Computed values

Within MACE-MPA-0 (machine-learned potential), Hg3ZnSTe3 (R3m) is found to have a C44 of 13.26 GPa, a Poisson's ratio (Hill) of 0.326, a polycrystalline longitudinal sound velocity of 2.936 km s⁻¹, a polycrystalline shear wave velocity of 1.492 km s⁻¹ and a Debye characteristic temperature from elastic data of 155.6 K. Within GGA-PBEsol, RuCu5 (Cmmm) is found to have a volume per atom of 12 Å^3/atom. Ba2SF2 (P-3m1) was studied in r²SCAN, where its minimum optical phonon frequency ω_min at the Γ point (imaginary modes negative) equals 75.55 cm⁻¹, its lattice thermal conductivity (κxx + κyy + κzz)/3 at 300 K equals 4.971 W/mK, its 300 K lattice thermal conductivity (LTC) transverse to the c axis equals 4.884 W/mK, its lattice thermal conductivity in the c direction at 300 K equals 5.146 W/mK and its κl,avg (300 K, no isotope scattering) equals 4.986 W/mK. ZnRhIn2 (P4/mmm) was studied in vdW-DF3-opt1, where its E_form equals -0.1 eV/atom. RbAgF2 (R-3m) was studied in HSEsol, where its calculated bandgap energy equals 4.2 eV. Within GGA-PBEsol, GeSn4C (Cm) is found to have a volume per atom of 25 Å^3/atom. SnZnS2 (R3m) ((0001) in-plane biaxial strain of +0.75%) was studied in LDA, where its calculated bandgap energy equals 0.6 eV. Sr4Li3AgAs4 (Imm2) was studied in PET-MAD-S 1.6 (machine-learned potential), where its volume per atom equals 24 Å^3/atom. Within WC, SrZn4 (I4/mmm) is found to have a density of electronic states g(E) within roughly 0.2 eV on either side of the Fermi level of 0.363 states/eV per atom. Al2NP (Pmn21) (+2% biaxial strain in the (001) plane) was studied in PET-MAD-S 1.6 (machine-learned potential), where its lattice thermal conductivity (κxx + κyy + κzz)/3 at 300 K equals 28.19 W/mK and its κl,avg (300 K, no isotope scattering) equals 28.20 W/mK. Within GGA-PBEsol, Na2PtSe2 (Cmc21) is found to have a static εr of 13. Within GGA-PBEsol, CaLaAg2 (Fm-3m) (remark: without LO-TO splitting) is found to have a highest-frequency Γ mode without LO–TO splitting of 168 cm⁻¹. Rh2Cl2IBr3 (P1) was studied in HSE06+D3, where its volume per atom equals 27 Å^3/atom. Cu2Al3 (P-3m1) (+2.4% shear strain between [11-20] and [0001]) was studied in r²SCAN, where its density of electronic states g(E) within roughly 0.2 eV on either side of the Fermi level equals 0.215 states/eV per atom, its elastic strain energy equals 1.807 meV per atom and its shearing stress (τ) equals 1.543 GPa. Ti3Cu (Immm) was studied in r²SCAN, where its theoretical density equals 5.517 g/cm^3, its average nearest-neighbor distance equals 2.683 Å, its a equals 3.189 Å, its lattice parameter b equals 4.331 Å, its unit cell dimension c equals 9.028 Å and its average of the 8 shortest interatomic distances from the Cu site equals 2.685 Å. Within rev-vdW-DF2, MgZrPdZn (F-43m) is found to have a volume per atom of 17 Å^3/atom. Within PET-OMat-S (machine-learned potential), Al7N3Sb4 (R3) (in the Ga7N3Sb4 lattice) (remark: without LO-TO splitting) is found to have a highest-frequency Γ mode without LO–TO splitting of 493 cm⁻¹. Within r2SCAN+rVV10, Mo3SnS7Te (P3m1) is found to have a density of electronic states g(E) within roughly 0.4 eV on either side of the Fermi level of 0.080 states/eV per atom. HfTiMnIr (P4mm) was studied in HSE06, where its E_form equals -0.4 eV/atom. Within TPSS, TaV5 (Cmmm) is found to have a volume per atom of 14 Å^3/atom. Within HSE06+D3, CuC2N3 (Cmcm) (-1% biaxial strain in the (010) plane) is found to have a calculated bandgap energy of 3.9 eV. Within PET-MAD-S 1.6 (machine-learned potential), AlSnO3 (P-31m) is found to have a C44 of 24.74 GPa, a Poisson's ratio (Hill) of 0.316, a polycrystalline longitudinal sound velocity of 6.170 km s⁻¹, a polycrystalline shear wave velocity of 3.200 km s⁻¹ and a Debye characteristic temperature from elastic data of 443.2 K. ZrNbV4 (F-43m) was studied in PET-OMat-S (machine-learned potential), where its minimum optical phonon frequency ω_min at the Γ point (imaginary modes negative) equals 170.7 cm⁻¹. Within GGA-PBEsol, V2WSi2 (P4/mbm) is found to have an E_form of -0.4 eV/atom.